Computed values

Task: estimate the PBE+D3(BJ) result for HfZrCl8 (P2).
Answer: ρ 3.312 g/cc, mean distance to the closest neighbouring atom 2.389 angstrom, lattice constant a 6.209 angstrom, length of lattice vector c 6.343 angstrom, conventional unit cell angle β 108.6 deg and average distance d_avg from Hf to the 6 nearest atoms 2.484 angstrom

Q: What does DFT-PBE give for K2NaAu3Sb2 (potassium sodium gold antimonide) (R-3m)?
A: The ρ is 6.395 g/cc, the mean distance to the closest neighbouring atom is 3.046 angstrom, the lattice constant a is 6.218 angstrom, the length of lattice vector c is 21.77 angstrom, the average distance d_avg from K to the 14 nearest atoms is 3.672 angstrom and the average distance d_avg from Na to the 14 nearest atoms is 3.993 angstrom.

Task: estimate the DFT-PBEsol result for Hf2TiZr3N4 (hafnium titanium zirconium nitride) (Cm).
Answer: ρ 9.034 g/cc, mean distance to the closest neighbouring atom 2.164 angstrom, lattice constant a 15.52 angstrom, unit-cell edge length b 3.195 angstrom, length of lattice vector c 5.450 angstrom and conventional unit cell angle β 91.81 deg

Task: estimate the DFT-PBE result for HfSnO4 (I41/a).
Answer: ρ 8.562 g/cc, mean distance to the closest neighbouring atom 2.025 angstrom, lattice constant a 5.119 angstrom, length of lattice vector c 10.69 angstrom, average distance d_avg from Hf to the 4 nearest atoms 2.136 angstrom and average distance d_avg from Sn to the 4 nearest atoms 2.003 angstrom

Task: estimate the DFT-PBE result for Si3Ge (P-4m2).
Answer: ρ 3.061 g/cc, mean distance to the closest neighbouring atom 2.390 angstrom, average distance d_avg from Ge to the 4 nearest atoms 2.420 angstrom and average distance d_avg from Si to the 4 nearest atoms 2.393 angstrom

Q: What does DFT-PBEsol give for ScAlIn2O6 (scandium aluminum indium oxide) (R3)?
A: The ρ is 5.841 g/cc, the mean distance to the closest neighbouring atom is 1.988 angstrom, the lattice constant a is 5.290 angstrom, the length of lattice vector c is 13.99 angstrom, the average distance d_avg from In to the 6 nearest atoms is 2.187 angstrom and the average distance d_avg from Al to the 6 nearest atoms is 1.950 angstrom.

Q: What does r2SCAN+D3(BJ) give for Sb4S3Te3 (P21/m)?
A: The ρ is 5.469 g/cc, the mean distance to the closest neighbouring atom is 2.657 angstrom, the lattice constant a is 11.60 angstrom, the unit-cell edge length b is 4.044 angstrom, the length of lattice vector c is 12.51 angstrom and the conventional unit cell angle β is 91.79 deg.

Task: estimate the DFT-PBEsol result for ScBN2 (Pmc21).
Answer: ρ 3.666 g/cc, mean distance to the closest neighbouring atom 1.707 angstrom, lattice constant a 3.000 angstrom, unit-cell edge length b 5.608 angstrom, length of lattice vector c 4.511 angstrom and average distance d_avg from Sc to the 4 nearest atoms 2.095 angstrom

Q: What does PBE+D3(BJ) give for Ag4AlGa3O4Se4 (R3m)?
A: The ρ is 6.451 g/cc, the mean distance to the closest neighbouring atom is 2.362 angstrom, the lattice constant a is 6.068 angstrom, the length of lattice vector c is 25.37 angstrom, the average distance d_avg from Al to the 3 nearest atoms is 1.823 angstrom and the average distance d_avg from Ga to the 3 nearest atoms is 1.937 angstrom.

Task: estimate the DFT-PBE result for Ga4As3P (P-43m).
Answer: ρ 4.832 g/cc, mean distance to the closest neighbouring atom 2.438 angstrom, lattice constant a 5.685 angstrom, average distance d_avg from P to the 4 nearest atoms 2.415 angstrom and average distance d_avg from As to the 4 nearest atoms 2.478 angstrom

Q: What does DFT-PBEsol give for the Co-Ir compound CoIr3 (Pm-3m)?
A: The ρ is 20.03 g/cc, the mean distance to the closest neighbouring atom is 2.651 angstrom, the lattice constant a is 3.749 angstrom, the average distance d_avg from Ir to the 12 nearest atoms is 2.651 angstrom and the average distance d_avg from Co to the 12 nearest atoms is 2.651 angstrom.

Q: What does DFT-PBEsol give for Cs4NaLiSb2Cl12 (I4/mmm)?
A: The ρ is 3.437 g/cc, the mean distance to the closest neighbouring atom is 2.816 angstrom, the lattice constant a is 10.61 angstrom, the length of lattice vector c is 10.56 angstrom, the average distance d_avg from Li to the 6 nearest atoms is 2.629 angstrom and the average distance d_avg from Na to the 6 nearest atoms is 2.746 angstrom.

Q: What does DFT-PBE give for GaAlInH9 (gallium aluminum indium hydride) (P3m1)?
A: The ρ is 2.596 g/cc, the mean distance to the closest neighbouring atom is 1.761 angstrom, the lattice constant a is 5.098 angstrom, the length of lattice vector c is 6.269 angstrom, the average distance d_avg from Al to the 6 nearest atoms is 1.744 angstrom and the average distance d_avg from In to the 6 nearest atoms is 1.902 angstrom.

Q: What does DFT-PBE give for Mg4Ge2SnSiN8 (P1)?
A: The ρ is 4.242 g/cc, the mean distance to the closest neighbouring atom is 1.904 angstrom, the lattice constant a is 5.233 angstrom, the unit-cell edge length b is 5.590 angstrom, the length of lattice vector c is 6.709 angstrom and the average distance d_avg from Si to the 4 nearest atoms is 1.783 angstrom.

Task: estimate the DFT-PBE result for the Sr-La-In compound Sr2LaIn (Fm-3m).
Answer: ρ 4.655 g/cc, mean distance to the closest neighbouring atom 3.676 angstrom, lattice constant a 8.490 angstrom, average distance d_avg from Sr to the 8 nearest atoms 3.676 angstrom and average distance d_avg from La to the 8 nearest atoms 3.676 angstrom

Q: What does DFT-PBE give for the Co-Au compound Co3Au (Pm-3m)?
A: The ρ is 12.19 g/cc, the mean distance to the closest neighbouring atom is 2.621 angstrom, the lattice constant a is 3.707 angstrom, the average distance d_avg from Au to the 12 nearest atoms is 2.621 angstrom and the average distance d_avg from Co to the 12 nearest atoms is 2.621 angstrom.